First-principles data

Crystal & Case & Theory & Remark & Result \\
\hline
the reaction Ru(dmbd)(CO)3* → Ru(CH3C(CH)C(CH2)CH3)(CO)3* + H* on Ru(10-15) & dmbd: 2,3-dimethylbutadiene & optB88-vdW//rev-vdW-DF2 & the same calculation in rev-vdW-DF2 missed its lab check; it probably has a faster way to split & intrinsic activation energy of the surface step, from the adsorbed reactant 0.63 eV; E_TS relative to the gas-phase reactant -4.04 eV \\
an extra He atom in amorphous Ta4N5 & mean over cells, most stable site half filled in equilibrium with ideal He gas & PBEsol on rescaled r²SCAN geometries & not checked against measurements; a cell of the glass isn't fully settled; a learned potential made the glass & lg(p_gas/bar) at 25 °C 18.1; lg(p_gas/bar) at 100 °C 15.6; lg(p_gas/bar) at 400 °C 11.3 \\
(111) surface of copper, initially bare, with 4.6 fluorine atoms added per square nanometer & recoil ejection of Cu from the surface, outward kick perpendicular to the surface on the Cu atom (9 Cu-Cu plus 1 Cu-F surface bonds, 1.45 Å below the top atom), 0.66 nm² supercell at 0 K & PBEsol on r²SCAN geometries & the same calculation in r2SCAN missed its lab check on differences between elements' cohesive energies & energy to remove a neutral Cu atom to infinity without relaxation 4.81 eV \\
the reaction Mo(PF3)6* → Mo(PF3)5* + PF3* on Mo(110) precovered with 4.6 H per nm² & 1.75 nm² cell & RPBE//rev-vdW-DF2 & a ligand is bound by another atom than usual; only an estimate, as no saddle converged; the reactant is unbound in this method, so this means little & intrinsic activation energy of the surface step, from the adsorbed reactant 0.52 eV \\